Computed values

Calculations on Ba on Hf's site next to Ta on Hf's site in monoclinic HfO2 [P21/c] (charge -1) with DFT (r2SCAN) (remark: such values missed their lab check) yield an O 1s initial-state CLS (binding-energy scale, perfect-crystal reference) of one atom at a distance of 3.2 Å from the defect centre of -0.64 eV, an initial-state O 1s core-level binding-energy shift relative to the perfect crystal (single atom 3.4 Å from the defect center, lower value of the 2 inequivalent sites at that distance) of -0.61 eV, an initial-state O 1s core-level shift (CLS, binding-energy scale) from pristine bulk for one atom in the shell 3.4 Å from the defect center, higher in value of the shell's 2 site classes of 0.09 eV, an O 1s initial-state CLS (binding-energy scale, perfect-crystal reference) of one atom at a distance of 3.7 Å from the defect centre of 0.20 eV, an initial-state O 1s core-level binding-energy shift relative to the perfect crystal (single atom 3.8 Å from the defect center, lower value of the 2 inequivalent sites at that distance) of -0.62 eV and an initial-state O 1s core-level shift (CLS, binding-energy scale) from pristine bulk for one atom in the shell 3.8 Å from the defect center, higher in value of the shell's 2 site classes of 0.01 eV.